Be4ZnSe5 [I-4, #82]
functional: r²SCAN
magnetization M: 0.00 μB per atom